PBEsol gives hexagonal Ca2HN (space group P-6m2) (under 6 GPa) (remark: doubtful) a conduction-band effective mass of 3.84 m0.